DFT results

## Zr3O3N2(10-1) [C2/c]
DFT (r2SCAN) results
remark: perhaps lowered by a distortion
E_surf: 1.2 J/m²

## BaHf2N3 [Cmcm], (010) surface
DFT (r2SCAN) results
E_surf: 0.5 J/m²

## Ta3Be2Si [Pnma], (110) surface
DFT (r2SCAN) results
E_surf: 3.2 J/m²

## Ta2WC3 [P63mc], (10-12) surface
DFT (PBEsol) results
E_surf: 3.1 J/m²

## Ca4PrTb3Al4Te16 [P1], (11-1) surface
r2SCAN+rVV10 results
E_surf: 0.5 J/m²

## Li3Ta8Ir8Al3Sn5(101) [Pmm2]
DFT (r2SCAN) results
remark: may be polar
E_surf: 2.1 J/m²

## o-Ni4B3(201), spin-restricted
DFT (r2SCAN) results
E_surf: 2.5 J/m²

## La3SmNi4(201) [Pm], spin-restricted
DFT (r2SCAN) results
E_surf: 0.9 J/m²

## ordered CuSiAsSe0.25S0.75(211) [Cm]
DFT (r2SCAN) results
remark: may be polar
E_surf: 0.7 J/m²

## BeReON2H(10-17) [R3m]
r2SCAN+rVV10 results
remark: may be polar
E_surf: 2.1 J/m²

## Bi8In3IrTa3AsO28(101) [P1]
DFT (r2SCAN) results
remark: may be polar
E_surf: 0.9 J/m²

## Ge2MoO6(20-1) [C2/m]
r2SCAN+rVV10 results
E_surf: 1.4 J/m²

## Ca2Sm3Pt3(10-12) [P63/mcm]
DFT (r2SCAN) results
E_surf: 0.7 J/m²

## Ga2SiSe(211) [I-42d]
DFT (r2SCAN) results
E_surf: 0.8 J/m²

## LiBi4S7(001) [P1]
r2SCAN+rVV10 results
E_surf: 0.4 J/m²

## ScMo3(01-11) [P3m1]
DFT (r2SCAN) results
E_surf: 2.4 J/m²